First-principles data

At the DFT-r2SCAN level, V3Zr2Si3B in Cmcm, orthorhombic shows a magnetization M of 0.00 Bohr magnetons per atom.